Within SCAN, TiSTe (P3m1) is found to have a D(E) averaged from about 0.2 eV below to about 0.2 eV above EF of 0.381 states/eV per atom.